bare Mo(110), Mo atom (in ClMo; bonded to Cl, and to 4 Mo of the surface) of reacted MoCl5 (split into ClMo (on Mo) and 4 × Cl (on Mo)), coverage 0.89 per nm²
functional: PBEsol ΔSCF on r2SCAN+rVV10 geometries
remark: its lab check passed, but had no case like this; other products may be lower; less sure for a transition metal in a compound
Mo 3d5/2 core-level binding energy relative to EF (calibrated against one experimental peak): 227.35 eV
Mo 3d5/2 core-level shift with respect to the substrate line: -0.55 eV